Computed values

r2SCAN with HSE06 band edges gives a substitutional aluminum impurity at the zirconium site in m-ZrO2 (in the growth regime where the defect forms most readily) (remark: further charges may be stable) a formation energy with Fermi level in mid gap of 1.23 eV.